## Ar at the Σ13 (431) symmetric tilt grain boundary about [-111] in bcc Mo, most stable solute configuration, Γ = 1/1.01 atoms/nm²
r²SCAN results
nearest Mo neighbor distance of the Ar solute: 2.56 angstrom
net atomic charge of the Ar solute (Bader): -0.22 e
Voronoi volume of the Ar solute: 19.2 Å³